Computed values

Within rev-vdW-DF2, CoI$_2$ (#164) (pressurized to 0.5 GPa) is found to have a volume strain ε$_V$ of -1.915 %.
As$_2$B$_5$GaN$_4$ (#156) (pressurized to 2 GPa) was studied in rev-vdW-DF2, where its volume strain ε$_V$ equals -4.118 %.
Within DFT-PBE, BiPbSbSn (#160) (pressurized to 0.5 GPa) is found to have a volume strain ε$_V$ of -1.472 %.
AgCu2AuSn2 (I4mm) (at 4.5 GPa) was studied in DFT-PBEsol, where its volume strain ε$_V$ equals -4.092 %.
CdCu$_3$Mg$_2$Sb$_4$ (#111) (pressurized to 4 GPa) was studied in DFT-PBEsol, where its volume strain ε$_V$ equals -5.848 %.
Within DFT-PBEsol, Co$_4$Fe$_7$Ni$_3$ (#123) (pressurized to 16 GPa) is found to have a volume strain ε$_V$ of -6.312 %.
GaIn$_2$S$_2$Se$_2$ (#156) (pressurized to 2 GPa) was studied in r2SCAN+D3(BJ), where its volume strain ε$_V$ equals -4.505 %.
Sr2TiPbO6 (P4/mmm) (at 5 GPa) was studied in DFT-PBEsol, where its volume strain ε$_V$ equals -2.971 %.